Calculated properties

With one-shot HSE06 on r2SCAN+rVV10 orbitals and geometries, we obtain for a free-standing (011) film of 8 cation layers cut from non-polar orthorhombic (Pbcn) Hf0.5Zr0.5O2 (indexed on a 4.9 × 5.7 × 5.2 Å cell, Hf and Zr in alternate planes, with 2 H2O taken up on each face per 38 Å² cell) (remark: not checked against measurements; it may have no barrier to the lower form; only metastable) an energy relative to the bulk monoclinic (P21/c) phase and free H2O at 0 K of 193.1 meV per cation. With optB88-vdW//rev-vdW-DF2, we obtain for AlHCl$_{2}$ on Al-terminated Ni$_{2}$Al$_{3}$(10$\bar{1}$1) (remark: the same calculation in rev-vdW-DF2 missed its lab check) an adsorption energy (negative if bound) of -2.46 eV and a formation energy (against Al(s), HCl(g) and H2(g)) of -4.37 eV.